Crystal & Case & Functional & Remark & Result \\
\hline
Ge-doped wurtzite Al0.75Sc0.25N with Ge on 18.8% of cation sites and charge-compensating vacancies on 6.25% of cation sites & stress-free, one quasi-random Al24Sc12Ge9N48 cell & DFT-PBEsol & not checked against measurements & lattice parameter a 3.259 angstrom; lattice parameter c 4.962 angstrom \\
an O vacancy holding one H in amorphous In-Zn oxide (In:Zn = 2:1) & mean over 3 sites with 2 In + 2 Zn around the site & DFT-HSE06 & a learned potential made the glass; not checked against measurements & reaction energy per H atom for vacancy filling by H2 gas (negative if favourable), vacancy charge +2 empty and +1 filled, EF at the conduction band minimum 0.31 eV \\
gaseous V(OH)4⁺ & singlet, cation of: tetrahydroxovanadium & ωB97X-D3(BJ) & - & distance from central V to ligand O 1.693 angstrom; smallest ∠(O–V–O) 107 deg; max. bond angle O-V-O 111 deg \\
GaMe3 adsorbed on aminated monoclinic HfO2(001), with 3.8 bridging NH2 and 3.8 bridging OH per nm² & coverage 0.95 per nm², intact & r2SCAN+rVV10 & the surface is metastable, as it has a lower form & substrate deformation energy E_def,sub 0.14 eV; adsorbate preparation energy 0.39 eV; interaction energy between the deformed adsorbate and the deformed surface -1.62 eV; ΔEc,nl on adsorption (nonlocal dispersion term) -0.44 eV \\
Br adatom on clean W(110) & coverage 0.88 per nm² & vdW-DF2 & - & closest bonding distance of adsorbate Br to surface W 2.73 angstrom \\
AlN(0001), with NH2 on three in four of the top Al atoms and NH3 on the rest & reaction N-H* + hexyne → N-(hexyne·H)* (hexyne = 3-hexyne), 1.00 nm² cell, gas at 10 Pa & transition-state theory on ωB97M-V//r2SCAN+rVV10 & r2SCAN+rVV10 missed its lab check on sticking probabilities; a higher saddle may lie on the way; a lower path may exist; the polar slab has an unscreened field; the product can fall back, so it assumes a further step that takes 1 s & log10 of the net turnover frequency in s⁻¹ at 150 °C, neglecting competing reactions -20.9; log10 of the net turnover frequency in s⁻¹ at 250 °C, neglecting competing reactions -17.1; log10 of the net turnover frequency in s⁻¹ at 350 °C, neglecting competing reactions -14.6; log10 of the net turnover frequency in s⁻¹ at 450 °C, neglecting competing reactions -13.0 \\
N-covered Ir(111) at a coverage of 11.8 N atoms/nm², starting from the clean surface & reaction N(g) → N(surface), 0.76 nm² cell & r2SCAN+rVV10 & this method missed its lab check & ΔEr averaged over coverage from 0 to this value -4.33 eV \\
amorphous InGaZnO4 cooled from the melt at 3 K/ps & Zn atom (bonded to 4 O at 1.91 to 1.98 Å), defect-free, quenched sample 8 & HSE06 on r2SCAN geometries & such values missed their lab check; a learned potential made the glass & ⁶⁷Zn quadrupolar coupling constant C_Q 16.7 MHz \\